Simulation summary

With HSE06+D3(BJ), we obtain for an O vacancy near the interface of amorphous Al2O3 on monolayer WSe2 (4.8 Å into the amorphous Al2O3 from interface 1, at a site bonded to 3 Al) (remark: one site in one model) a net spin polarization N↑ − N↓ in charge state 0 of 0.00 μ_B and a minimum Al–Al distance across the vacancy (q = 0) of 2.70 angstrom.
With r2SCAN, we obtain for chromium diffusing by the vacancy mechanism in nickel silicide (Ni3Si) (Pm-3m) (on Ni's site, paired with a vacancy of Ni) (remark: this method missed its lab check; an upper bound) an extrinsic diffusion activation energy (fixed vacancy concentration) of 1.03 eV.
Calculations on a C_i-V_Cu pair in Cu (Fm-3m) with RPBE (remark: not checked against measurements) yield a relative formation energy of C (most stable site = 0) of 0.94 eV.
With ωB97M-V//ωB97X-D3(BJ), we obtain for the gas-phase reaction Mo(CH2CHCH2)4 + HCl → Mo(CH2CHCH2)3Cl + CH3CHCH2 (remark: this method missed its lab check on activation energies) a relative enthalpy ΔH of the singlet TS in step 2 of 2 at 298 K (separated reactants as zero) of 60.2 kJ mol⁻¹.
Calculations on La on Si's site near the interface of nitrided SiO2 on the polar faces of 4H-SiC (2.9 Å into the 4H-SiC from interface 1, the Si face, (0001), of 4H-SiC against nitrided SiO2) with r2SCAN (remark: one site in one model) yield a Fermi level above the 4H-SiC VBM at which charge states 0 and -1 have equal formation energy of 0.83 eV.
With HSE06 on r2SCAN geometries, we obtain for 2H-CdSe (P6₃mc) with Al substituting for 2.78% of the Cd, 4.9×10²⁰ cm⁻³ (periodic array of neutral dopants, at the undoped r2SCAN+rVV10 lattice, no spin-orbit coupling) (remark: not checked against measurements) a folding-corrected band slope dE/dk at the Fermi surface relative to the undoped band's of 1, a retained spectral weight (unfolded band, Fermi surface) of 97 %, a site-projected band weight on Al (Fermi surface) of 1.5 % and a contribution of the replaced host atom to the band at the Fermi surface before doping of 1.3 %.
Calculations on Ag on Al's site in Al4Sb3As (P-43m) (an ordered alloy) with HSE06 yield a minimum Ag–As interatomic distance in charge state 0 of 2.54 angstrom and an Ag dopant offset from the lattice site at q = 0 of 0.16 angstrom.
With rev-vdW-DF2, we obtain for Ru(acac)3 adsorbed on Ru(10-15) precovered with 1.2 acac per nm² (1.69 nm² cell, acac: acetylacetonate) a minimum Ru-Ru bond length between adsorbate and surface of 2.60 angstrom, a shortest O-Ru distance (adsorbate O, surface Ru) of 1.98 angstrom, a shortest C-Ru distance (adsorbate C, surface Ru) of 2.20 angstrom, a maximum C–C bond distance in the adsorbate of 1.52 angstrom, a max. Ru-O bond length (adsorbate) of 2.12 angstrom and a max. C-O bond length (adsorbate) of 1.39 angstrom.